First-principles data

compound; space group; method; bulk modulus K [GPa]
InSbS₂; #12; PET-MAD-S 1.6 (machine-learned potential); 35